Computed values

compound  case  functional  remark  result
amorphous InGaZnO_x (In/Ga/Zn molar ratio 1/3/6)  O atom (bonded to 1 Ga and 3 Zn; 2.52 Å from the defect) at an O vacancy with one H 4.2 Å away (charge -1; as H on metal; the missing O was bonded to 1 Ga and 3 Zn; the metals nearest to the vacant site are Zn at 1.4 Å, Zn at 1.4 Å, Zn at 1.6 Å, Zn at 3.4 Å and Zn at 3.4 Å)  r2SCAN  such values missed their lab check; a learned potential made the glass; metals trap two of the electrons, and in HSE06 such forms are almost never as stable as charge +1; the sign means little, as η is near 1  C_Q(¹⁷O) 3.31 MHz; η (EFG) 0.97
amorphous ternary oxide containing indium and zinc in a mole ratio of 1 to 2  O atom (bonded to 1 In and 3 Zn; 3.11 Å from the defect) at interstitial H (charge -1; as a hydroxyl; nearest metals Zn at 2.3 Å, Zn at 2.4 Å, In at 2.8 Å, Zn at 3.0 Å and In at 3.0 Å)  r2SCAN  such values missed their lab check; a learned potential made the glass; it may ionize in a larger cell; metals trap two of the electrons, and in HSE06 such forms are almost never as stable as charge +1  C_Q(¹⁷O) 2.03 MHz; η (EFG) 0.77
amorphous In-Zn oxide (In:Zn = 2:1)  O atom (bonded to 3 In and 1 Zn; 3.06 Å from the defect) at interstitial H (charge -1; as H on metal; nearest metals In at 1.8 Å, In at 1.8 Å, In at 3.2 Å, In at 3.5 Å and In at 3.6 Å)  r2SCAN  such values missed their lab check; a learned potential made the glass; usually not the lowest form at this charge; includes a lasting rearrangement of the glass  C_Q(¹⁷O) 3.51 MHz; η (EFG) 0.57
amorphous ternary oxide containing gallium and zinc in a mole ratio of 1 to 2  O atom (bonded to 3 Zn; 3.71 Å from the defect) at interstitial H (charge +1; as a hydroxyl; nearest metals Zn at 2.4 Å, Zn at 2.5 Å, Zn at 2.6 Å, Zn at 3.2 Å and Zn at 3.2 Å)  HSE06 on r²SCAN geometries  such values missed their lab check; a learned potential made the glass  C_Q(¹⁷O) 3.81 MHz
amorphous InGaZnO_x (In/Ga/Zn molar ratio 3/1/2)  O atom (bonded to 3 In and 1 Zn; 2.75 Å from the defect) at an O vacancy holding two H (charge 0; as two H on metals; the missing O was bonded to 4 In; nearest metals In at 2.1 Å, In at 2.2 Å, In at 2.5 Å, In at 2.5 Å and Ga at 3.6 Å)  r2SCAN  such values missed their lab check; a learned potential made the glass  C_Q(¹⁷O) -2.03 MHz; η (EFG) 0.66
amorphous InGaZnO_x (In/Ga/Zn molar ratio 1/4/1)  O atom (bonded to 2 Ga and 2 Zn at 1.91 to 2.07 Å), defect-free, quenched sample 5  LAK on r²SCAN geometries  such values missed their lab check; a learned potential made the glass  C_Q(¹⁷O) 4.14 MHz
amorphous ternary oxide containing indium and gallium in a mole ratio of 1 to 5  O atom (neighbours Ga at 1.81 Å (which has 4 O), In at 2.18 Å (6 O), In at 2.32 Å (5 O); 3.13 Å from the defect) at an O vacancy holding one H (charge -1; as H on metal; the missing O was bonded to 1 In and 2 Ga; nearest metals Ga at 1.7 Å, In at 1.9 Å, Ga at 2.1 Å, Ga at 3.1 Å and Ga at 3.6 Å)  LAK on r²SCAN geometries  such values missed their lab check; a learned potential made the glass; metals trap two of the electrons, and in HSE06 such forms are almost never as stable as charge +1  C_Q(¹⁷O) -3.66 MHz; η (EFG) 0.58
amorphous ternary oxide containing indium and zinc in a mole ratio of 1 to 1  O atom (bonded to 2 In and 2 Zn; 3.63 Å from the defect) at an O vacancy (charge 0; the missing O was bonded to 1 In and 3 Zn; nearest metals In at 1.5 Å, Zn at 1.9 Å, Zn at 2.2 Å, Zn at 2.9 Å and Zn at 3.3 Å)  r2SCAN  such values missed their lab check; a learned potential made the glass  C_Q(¹⁷O) -1.15 MHz; η (EFG) 0.40
amorphous ternary oxide containing indium and gallium in a mole ratio of 2 to 1  O atom (bonded to 2 In and 1 Ga; 2.65 Å from the defect) at an O vacancy (charge +2; the missing O was bonded to 1 In and 2 Ga; nearest metals Ga at 2.1 Å, In at 2.2 Å, Ga at 2.6 Å, Ga at 2.8 Å and In at 3.6 Å)  r2SCAN  such values missed their lab check; a learned potential made the glass; includes a lasting rearrangement of the glass; the sign means little, as η is near 1  C_Q(¹⁷O) -4.82 MHz; η (EFG) 0.95
amorphous InGaZnO_x (In/Ga/Zn molar ratio 5/1/6)  O atom (bonded to 4 In; to 3 In without the defect; 3.75 Å from the defect) at interstitial H (charge -1; as a hydroxyl; nearest metals In at 2.6 Å, In at 2.6 Å, In at 2.6 Å, Ga at 2.7 Å and Zn at 2.9 Å)  HSE06 on r²SCAN geometries  such values missed their lab check; a learned potential made the glass; it may ionize in a larger cell; metals trap two of the electrons, and in HSE06 such forms are almost never as stable as charge +1; includes a lasting rearrangement of the glass  C_Q(¹⁷O) 2.90 MHz
amorphous InGaZnO_x (In/Ga/Zn molar ratio 3/2/1)  O atom (bonded to 3 In and 1 Zn; 2.66 Å from the defect) at an O vacancy with one H 2.3 Å away (charge -1; as H on metal; the missing O was bonded to 2 In and 2 Ga; the metals nearest to the vacant site are In at 1.8 Å, Ga at 2.2 Å, In at 2.4 Å, Ga at 2.4 Å and In at 2.8 Å)  LAK on r²SCAN geometries  such values missed their lab check; a learned potential made the glass; metals trap two of the electrons, and in HSE06 such forms are almost never as stable as charge +1  C_Q(¹⁷O) 2.87 MHz
amorphous In-Ga-Zn oxide (In:Ga:Zn = 2:3:1)  O atom (bonded to 1 Ga and 2 Zn; 3.84 Å from the defect) at an O vacancy (charge +2; the missing O was bonded to 2 Ga and 1 Zn; nearest metals Ga at 1.7 Å, Ga at 2.3 Å, Zn at 2.5 Å, Ga at 3.4 Å and Zn at 3.7 Å)  HSE06 on r²SCAN geometries  such values missed their lab check; a learned potential made the glass; includes a lasting rearrangement of the glass  C_Q(¹⁷O) 3.92 MHz
amorphous ternary oxide containing gallium and zinc in a mole ratio of 2 to 1  O atom (bonded to 2 Ga and 1 Zn; 3.84 Å from the defect) at interstitial H (charge -1; as H on metal; nearest metals Ga at 1.5 Å, Ga at 2.5 Å, Ga at 2.8 Å, Ga at 3.0 Å and Ga at 3.1 Å)  r2SCAN  such values missed their lab check; a learned potential made the glass; usually not the lowest form at this charge  C_Q(¹⁷O) 5.66 MHz; η (EFG) 0.40
amorphous In-Ga oxide (In:Ga = 1:2)  O atom (bonded to 3 In; 1.45 Å from the defect) at interstitial H (charge -1; as a hydroxyl; nearest metals In at 2.5 Å, In at 2.5 Å, Ga at 2.5 Å, Ga at 2.6 Å and In at 2.6 Å)  HSE06 on r²SCAN geometries  such values missed their lab check; a learned potential made the glass; metals trap two of the electrons, and in HSE06 such forms are almost never as stable as charge +1  C_Q(¹⁷O) 4.10 MHz
amorphous ternary oxide containing indium and zinc in a mole ratio of 1 to 5  O atom (bonded to 4 Zn; 2.98 Å from the defect) at interstitial H (charge +1; as a hydroxyl; nearest metals Zn at 2.2 Å, Zn at 2.4 Å, Zn at 2.4 Å, Zn at 2.7 Å and In at 2.7 Å)  HSE06 on r²SCAN geometries  such values missed their lab check; a learned potential made the glass; includes a lasting rearrangement of the glass; the sign means little, as η is near 1  C_Q(¹⁷O) 1.32 MHz
amorphous InGaZnO_x (In/Ga/Zn molar ratio 1/2/1)  O atom (bonded to 1 In, 1 Ga and 1 Zn; 2.75 Å from the defect) at an O vacancy holding one H (charge +1; as H on metal; the missing O was bonded to 1 In and 2 Ga; nearest metals Ga at 1.8 Å, In at 2.3 Å, Zn at 2.8 Å, Zn at 2.8 Å and Zn at 3.1 Å)  r2SCAN  such values missed their lab check; a learned potential made the glass  C_Q(¹⁷O) 5.25 MHz; η (EFG) 0.49
low-density a-InGaZnO4 (ρ = 5.53 g/cm³)  O atom (bonded to 1 In, 1 Ga and 1 Zn; 3.32 Å from the defect) at an O vacancy (charge 0; the missing O was bonded to 2 In and 2 Ga; nearest metals Ga at 1.8 Å, In at 1.9 Å, Ga at 2.4 Å, In at 2.6 Å and Ga at 3.4 Å)  LAK on r²SCAN geometries  such values missed their lab check; a learned potential made the glass  C_Q(¹⁷O) 4.90 MHz
amorphous ternary oxide containing indium and gallium in a mole ratio of 1 to 1  O atom (bonded to 3 Ga; 3.05 Å from the defect) at an O vacancy with one H 2.6 Å away (charge -1; as H on metal; the missing O was bonded to 2 In and 1 Ga; the metals nearest to the vacant site are Ga at 1.6 Å, In at 1.9 Å, In at 2.0 Å, Ga at 3.6 Å and In at 3.7 Å)  LAK on r²SCAN geometries  such values missed their lab check; a learned potential made the glass; metals trap two of the electrons, and in HSE06 such forms are almost never as stable as charge +1  C_Q(¹⁷O) 6.14 MHz
amorphous InGaZnO_x (In/Ga/Zn molar ratio 5/1/3)  O atom (bonded to 2 In and 2 Zn at 1.99 to 2.27 Å) (the lower in coupling of 2 such), defect-free, quenched sample 5  r²SCAN with semicore states  such values missed their lab check; a learned potential made the glass  C_Q(¹⁷O) -1.51 MHz
amorphous InGaZnO_x (In/Ga/Zn molar ratio 10/1/1)  O atom (bonded to 3 In and 1 Zn; 3.21 Å from the defect) at an O vacancy (charge 0; the missing O was bonded to 3 In and 1 Zn; nearest metals In at 2.1 Å, In at 2.1 Å, Zn at 2.6 Å, In at 2.9 Å and Zn at 3.7 Å)  HSE06 on r²SCAN geometries  such values missed their lab check; a learned potential made the glass  C_Q(¹⁷O) 3.28 MHz
amorphous In-Ga-Zn oxide (In:Ga:Zn = 3:1:1)  O atom (bonded to 2 In and 2 Ga; to 2 In and 1 Ga without the defect; 3.71 Å from the defect) at an O vacancy with one H 2.1 Å away (charge -1; as H on metal; the missing O was bonded to 1 In and 3 Zn; the metals nearest to the vacant site are Zn at 1.6 Å, Zn at 1.9 Å, In at 2.0 Å, Zn at 2.7 Å and Zn at 3.3 Å)  LAK on r²SCAN geometries  such values missed their lab check; a learned potential made the glass; it may ionize in a larger cell; metals trap two of the electrons, and in HSE06 such forms are almost never as stable as charge +1  C_Q(¹⁷O) 2.03 MHz
amorphous ternary oxide containing gallium and zinc in a mole ratio of 5 to 1  O atom (bonded to 2 Ga and 1 Zn; to 2 Ga and 2 Zn without the defect; 2.64 Å from the defect) at an O vacancy (charge +2; the missing O was bonded to 2 Ga and 2 Zn; nearest metals Ga at 2.2 Å, Ga at 2.4 Å, Zn at 2.5 Å, Zn at 2.8 Å and Ga at 3.4 Å)  HSE06 on r²SCAN geometries  such values missed their lab check; a learned potential made the glass; the sign means little, as η is near 1  C_Q(¹⁷O) 4.10 MHz
amorphous ternary oxide containing gallium and zinc in a mole ratio of 1 to 1  O atom (bonded to 1 Ga and 3 Zn at 1.88 to 2.13 Å), defect-free, quenched sample 3  LAK on r²SCAN geometries  such values missed their lab check; a learned potential made the glass  C_Q(¹⁷O) -1.62 MHz
amorphous In-Ga-Zn oxide (In:Ga:Zn = 4:2:3)  O atom (bonded to 1 In, 1 Ga and 1 Zn; 3.34 Å from the defect) at an O vacancy (charge +2; the missing O was bonded to 2 In, 1 Ga and 1 Zn; nearest metals In at 2.1 Å, Zn at 2.3 Å, Ga at 2.5 Å, In at 2.7 Å and In at 3.4 Å)  LAK on r²SCAN geometries  such values missed their lab check; a learned potential made the glass; the sign means little, as η is near 1  C_Q(¹⁷O) -4.97 MHz